V_O near the SiO2/4H-SiC(1-100) interface, a-SiO2 side, 3.2 Å from interface 2, site with 2 Si nearest neighbors by HISS (remark: one site in one model; a metastable level in HSE06; not converged with the cell's size; the same calculation in HSE06 missed its lab check) -> transition level above valence band of 4H-SiC (+2/+1) 1.04 eV